Computed values

V4MoSn [Amm2]; mBEEF (remark: doubtful: it includes the strain energy of another functional's geometry); mixing enthalpy with respect to Cmmm Mo5Sn and Cmmm V5Sn -61.57 meV/atom